Computed values

Pt3MnGe in P-1, no. 2 by DFT-r2SCAN -> quadrupole coupling size (Ge) 34.0 MHz, highest NQR line (Ge) 5.67 MHz
Pu2AsS in R-3m, no. 166 by DFT-r2SCAN -> quadrupole coupling size (S) 1.76 MHz, highest NQR line (S) 0.882 MHz
Ga3Ni4Ca2Ge in P-4m2, no. 115 by DFT-r2SCAN -> quadrupole coupling size (Ge) 26.7 MHz, highest NQR line (Ge) 4.45 MHz
Pt6NbLi in P4/mmm, no. 123 by DFT-r2SCAN -> quadrupole coupling size (Nb) 3.91 MHz, highest NQR line (Nb) 0.651 MHz